Computed values

SevenNet-l3i5 (machine-learned potential) gives a neutral vacancy on the Ta sublattice (VTa) (6-fold site) in tetragonal Sr$_{2}$Ta$_{5}$O$_{9}$ (space group P4/mmm) (32-atom simulation cell, with respect to the elemental phases) a formation enthalpy of 1.77 eV. r²SCAN+SOC gives a neutral In interstitial in Au9AgIn2 (space group P4/mmm) (24-atom cell, from the pure elements) (remark: doubtful: it includes the strain energy of another functional's geometry) a formation enthalpy of 3.18 eV. r²SCAN+SOC predicts that a neutral vacancy on the Ag sublattice (VAg) (next to 4 Ag, 4 Au and 4 Mg) in monoclinic Mg$_{2}$Au$_{3}$Ag$_{4}$ (space group C2/m) (36-atom simulation cell, with respect to the elemental phases) (remark: doubtful: it includes the strain energy of another functional's geometry) has a formation enthalpy of 0.83 eV. DFT (r2SCAN) gives a neutral Ag interstitial in LaAgGa2Al (space group I-4m2) (25-atom cell, from the pure elements) a formation enthalpy of 2.83 eV. optB88-vdW gives a neutral V-on-Ru antisite in V7Ru (space group Im-3m) (32-atom cell, Ru-rich) (remark: doubtful: it includes the strain energy of another functional's geometry) a formation enthalpy of 1.35 eV. DFT (r2SCAN) gives a neutral vacancy on the Cu sublattice (VCu) in monoclinic CaCu$_{4}$In$_{8}$ (space group C2/m) (26-atom simulation cell, with respect to the elemental phases) a formation enthalpy of -0.19 eV. DFT (PBEsol) predicts that a neutral vacancy on the Al sublattice (VAl) (12-fold site) in cubic FeAl$_{2}$ (space group Fd$\bar{3}$m) (supercell size: 24 atoms, chemical potential limit: Al-rich) has a formation enthalpy of 2.07 eV. hybrid DFT (HSE06) gives a neutral Se antisite on the W site (SeW) (site 2 of 3) in monoclinic TaW$_{3}$S$_{2}$Se$_{6}$ (space group Pm) (24-atom simulation cell, with respect to the elemental phases) (remark: doubtful: it includes the strain energy of another functional's geometry) a formation enthalpy of 4.18 eV. r²SCAN+SOC predicts that a neutral In antisite on the B site (InB) in monoclinic InAl$_{2}$BP$_{4}$ (space group Pm) (32-atom simulation cell, with respect to the elemental phases) (remark: doubtful: it includes the strain energy of another functional's geometry) has a formation enthalpy of -1.68 eV. PET-OMAD-S (machine-learned potential) predicts that a neutral vacancy on the Sb sublattice (VSb) (next to 6 Sb) in orthorhombic SnSb$_{3}$ (space group Pmm2) (supercell size: 32 atoms, chemical potential limit: Sn-rich) has a formation enthalpy of 1.26 eV. DFT (r2SCAN) gives a neutral Au antisite on the Al site (Au$_\text{Al}$) in hexagonal V$_{4}$AuAlC$_{2}$ (space group P$\bar{6}$m2) (32-atom simulation cell, with respect to the elemental phases) a formation enthalpy of 0.42 eV. DFT (r2SCAN) gives a neutral Zr-on-Rh antisite in Zr2MoRh (space group P4/mmm) (32-atom cell, from the pure elements) a formation enthalpy of 2.29 eV. DFT (PBEsol) predicts that a neutral Fe vacancy (next to 10 Fe and 4 Pd) in MnFe5Pd2 (space group Pmmm) (32-atom cell, from the pure elements) has a formation enthalpy of 1.44 eV. PET-OMat-S (machine-learned potential) gives a neutral vacancy on the Cu sublattice (VCu) in rhombohedral LaPdCuZn (space group R3m) (32-atom simulation cell, with respect to the elemental phases) a formation enthalpy of 0.48 eV. DFT (PBEsol) predicts that a neutral vacancy on the Te sublattice (VTe) in hexagonal YScCTe (space group P6$_{3}$mc) (32-atom simulation cell, with respect to the elemental phases) has a formation enthalpy of 2.65 eV. MS-PBEl gives a neutral vacancy on the Sb sublattice (VSb) (site 3 of 7) in monoclinic Ti$_{4}$GeSb$_{7}$ (space group Pm) (24-atom simulation cell, with respect to the elemental phases) (remark: doubtful: it includes the strain energy of another functional's geometry) a formation enthalpy of 2.21 eV.